one additional C atom incorporated in an amorphous W64B20N16 matrix (average over simulation cells, zero-point energy not included) was studied in RPBE on rescaled r2SCAN geometries (remark: not checked against measurements; a cell of the glass isn't fully settled; the settled glass's own saddles weren't calculated, which makes the barrier unsure; an unconverged hop may be higher; a site's energy may be too low, if the glass itself settled; a most stable site has a host atom moved to another place, and a lower one may have been missed; for H in metallic glasses such barriers are mostly above the measured ones; a learned potential made the glass), where its diffusion barrier equals 2.55 eV. Within PBEsol on rescaled r2SCAN geometries, one additional O atom incorporated in an amorphous Mo2C matrix (in one cell, at the highest saddle of the easiest endless path, with nearby atoms Mo 1.96, Mo 1.99, Mo 2.16, C 2.24, Mo 2.40 Å away, without zero-point energy) (remark: not checked against measurements; a most stable site has a host atom moved to another place, and a lower one may have been missed; for H in metallic glasses such barriers are mostly above the measured ones; a learned potential made the glass) is found to have a diffusion barrier of 2.64 eV. Within PBEsol on rescaled r2SCAN geometries, one additional B atom incorporated in an amorphous Ti35Al15N50 matrix (in one cell, at the highest saddle of the easiest endless path, with nearby atoms N 1.37, Ti 2.00, Ti 2.06, Ti 2.18, Ti 2.40 Å away, without zero-point energy) (remark: not checked against measurements; a most stable site has a host atom moved to another place, and a lower one may have been missed; for H in metallic glasses such barriers are mostly above the measured ones; a learned potential made the glass) is found to have a diffusion barrier of 3.07 eV. Within r2SCAN meta-GGA, one additional Cl atom incorporated in an amorphous TiSi matrix (in one cell, at the highest saddle of the easiest endless path, with nearby atoms Ti 2.22, Ti 2.43, Si 2.53, Ti 2.75 Å away, without zero-point energy) (remark: not checked against measurements; a saddle's energy may be too low, if the glass itself settled; a most stable site has a host atom moved to another place, and a lower one may have been missed; an unconverged hop may be higher; for H in metallic glasses such barriers are mostly above the measured ones; a learned potential made the glass) is found to have a diffusion barrier of 2.37 eV. Within RPBE on rescaled r2SCAN geometries, one additional Cl atom incorporated in an amorphous Mo2C matrix (in one cell, at the highest saddle of the easiest endless path, with nearby atoms Mo 2.25, Mo 2.30, Mo 2.32, Mo 2.38, C 2.56, Mo 2.72, Mo 2.86 Å away, without zero-point energy) (remark: not checked against measurements; the glass itself settled at a site, which makes this unsure; a most stable site has a host atom moved to another place, and a lower one may have been missed; for H in metallic glasses such barriers are mostly above the measured ones; a learned potential made the glass) is found to have a diffusion barrier of 2.68 eV. one additional He atom incorporated in an amorphous Ti35Si22N43 matrix (single cell, highest saddle of the easiest percolating path, neighbours Ti 1.93, Ti 2.21, N 2.25 Å, no ZPE) was studied in r2SCAN meta-GGA (remark: not checked against measurements; a lowest site has an imaginary mode, so a lower one may exist; for H in metallic glasses such barriers are mostly above the measured ones; a learned potential made the glass), where its diffusion barrier equals 2.53 eV. Within r2SCAN meta-GGA, one additional He atom incorporated in an amorphous Ti42Si8N50 matrix (one supercell, rate-limiting saddle of the lowest-barrier percolating path, Ti at 1.96 Å and N at 2.17 and 2.25 Å nearby, without ZPE) (remark: not checked against measurements; a cell of the glass isn't fully settled; the settled glass's own saddles weren't calculated, which makes the barrier unsure; a most stable site has a host atom moved to another place, and a lower one may have been missed; for H in metallic glasses such barriers are mostly above the measured ones; a learned potential made the glass) is found to have a diffusion barrier of 1.41 eV. Within RPBE on rescaled r2SCAN geometries, one additional Cl atom incorporated in an amorphous Ta50Si20N30 matrix (in one cell, at the highest saddle of the easiest endless path, with nearby atoms Ta 2.50, Si 2.54, Ta 2.54, N 2.56, Si 2.60, Ta 2.62, N 2.65 Å away, without zero-point energy) (remark: not checked against measurements; a site's energy may be too low, if the glass itself settled; a most stable site has a host atom moved to another place, and a lower one may have been missed; the chain of hops may not join up in DFT; for H in metallic glasses such barriers are mostly above the measured ones; a learned potential made the glass) is found to have a diffusion barrier of 2.49 eV. Within PBEsol on rescaled r2SCAN geometries, one additional N atom incorporated in an amorphous TiN matrix (one cell, highest-energy saddle of the lowest-barrier percolating path, nearby atoms: N 1.72 Å, Ti 1.92 Å, Ti 2.04 Å, Ti 2.14 Å, ZPE omitted) (remark: not checked against measurements; a most stable site has a host atom moved to another place, and a lower one may have been missed; exchange with the host's own atoms wasn't searched, and may be easier; for H in metallic glasses such barriers are mostly above the measured ones; a learned potential made the glass) is found to have a diffusion barrier of 3.08 eV. one additional O atom incorporated in an amorphous W39Si23N38 matrix (average over simulation cells, zero-point energy not included) was studied in PBEsol on rescaled r2SCAN geometries (remark: not checked against measurements; a most stable site has a host atom moved to another place, and a lower one may have been missed; a site's energy may be too low, if the glass itself settled; a cell of the glass isn't fully settled; the settled glass's own saddles weren't calculated, which makes the barrier unsure; a lower path may have been missed; for H in metallic glasses such barriers are mostly above the measured ones; a learned potential made the glass), where its diffusion barrier equals 3.08 eV. one additional O atom incorporated in an amorphous VN matrix (begun with parallel moments, mean over cells, without zero-point energy) was studied in r2SCAN on rescaled PBEsol geometries (remark: not checked against measurements; this functional tends to overestimate metals' moments; a most stable site has a host atom moved to another place, and a lower one may have been missed; the magnetic state may change with the impurity at a site; the glass itself settled at a site, which makes this unsure; leaves out a cell with no converged saddle; for H in metallic glasses such barriers are mostly above the measured ones; a learned potential made the glass), where its diffusion barrier equals 2.95 eV.